First-principles data

GGA-PBEsol run on Al2CoMoNi2 (No. 139) finished: net magnetization = 0.0 μ_B/atom